Simulation summary

| Formula | Case | Theory | Remark | Standard deviation of the full EPR spectrum due to In, Ga and H hyperfine splittings [mT] | Second-moment width √M2 of the full In, Ga and H ESR hyperfine envelope omitting the nucleus with the largest share of M2 [mT] | Spin participation ratio (as a fraction of a cell of about 170 atoms) |
|---|---|---|---|---|---|---|
| low-density amorphous structure of InGaZnO₄ at 5.24 grams per cubic centimetre | O vacancy holding two H (charge +1; as two H on metals; the missing O was bonded to 2 In and 2 Zn; nearest metals In at 2.0 Å, In at 2.2 Å, Zn at 2.2 Å, Zn at 2.3 Å and Ga at 3.4 Å) | HSE06 on r2SCAN geometries | not checked against measurements; a learned potential made the glass; this form is never the stable one in HSE06 | 16.1 | 8.7 | 0.048 |